Calculations on C8H7KO2S (space group #14) with r2SCAN+rVV10 yield an elastic stiffness C46 of -1.5 GPa. Calculations on ClO2F (space group #9) with r2SCAN+rVV10 yield an energy above the convex hull of 6 meV per atom, an atomization energy per atom of 2.29 eV/atom and a density of 2.35 g/cc. Calculations on CaV2O6 (space group C2/m) with r2SCAN shifted to the HSE06 gap yield a refractive index approximately perpendicular to (001) at a wavelength of 589 nm of 2.16, a refractive index n_b at 589 nm of 2.27 and a principal refractive index at 589 nm (7° from a) of 2.40. With DFT-r2SCAN, we obtain for Ag6Ga2Sn (space group C2/c) a N_4d(E_F) of Ag in states/(eV·Ag atom) of 0.050, a N_4s(E_F) of Ga in states/(eV·Ga atom) of 0.10, a N_4p(E_F) of Ga in states/(eV·Ga atom) of 0.43, a N_5s(E_F) of Sn in states/(eV·Sn atom) of 0.080 and a N_5p(E_F) of Sn in states/(eV·Sn atom) of 0.38. Calculations on TiCrSe4 (space group #10) with r2SCAN+rVV10 yield a mean atomic volume of 21.1 A^3/atom. Calculations on WPaRb2O6 (space group #225) with DFT-r2SCAN yield a local magnetic moment on Pa of 0.18 Bohr magnetons and a local magnetic moment on W of 0.36 Bohr magnetons. Calculations on GaTi3CN (space group #164) with DFT-r2SCAN yield a mean atomic volume of 12.1 A^3/atom. Calculations on V4AlSiC2 (space group P-6m2) with DFT-r2SCAN yield an average atomic basin volume of vanadium from Bader analysis of 9.5 Å^3, an average atomic basin volume of aluminum from Bader analysis of 16.7 Å^3, an average atomic basin volume of silicon from Bader analysis of 16.8 Å^3 and an average atomic basin volume of carbon from Bader analysis of 10.4 Å^3.